Computed values

With DFT (PBEsol), we obtain for NaMgAs (space group P4/nmm) (-1.5% uniaxial strain along [100]) a wavenumber of the lowest-lying optical phonon at the Brillouin zone centre (negative if imaginary) of 89.90 1/cm. With DFT (LDA), we obtain for Ga₂Sc₂YN₅ (space group Imm2, no. 44) a wavenumber of the lowest-lying optical phonon at the Brillouin zone centre (negative if imaginary) of -140.6 1/cm. Calculations on NbSiC₂ (space group P6₃mc, no. 186) (-1.6% uniaxial strain along [11-20]) with PET-OMat-S (machine-learned potential) yield a mean atomic volume of 12.4 Å³/atom. With DFT (PBEsol), we obtain for ReTaSe₄ (space group P-6m2, no. 187) (remark: doubtful: it includes the strain energy of another functional's geometry) a formation energy from the elements of -0.50 eV/atom. With DFT (PBE), we obtain for LiAg₂Cl₂Br (space group P3m1, no. 156) (+3% biaxial strain in the (0001) plane) (remark: doubtful) a hole effective mass (harmonic mean over directions) of 0.913 m₀. Calculations on WPbNa₆O₈ (space group P2, no. 3) with DFT (PBEsol) yield a mean atomic volume of 12.6 Å³/atom. Calculations on Os₂Sc₂O₇ (space group Fd-3m, no. 227) with DFT (PBEsol) yield an electronic DOS in a window of about ±0.4 eV centered on the Fermi energy of 0.620 states/eV per atom, a spin polarization P close to the Fermi level of -13.23 % and a highest spin moment of any atom of 0.460 μB. With PET-OMAD-S (machine-learned potential), we obtain for Pd4Se (space group P-421c) (+1% biaxial strain in the (001) plane) a mean atomic volume of 15.5 Å³/atom.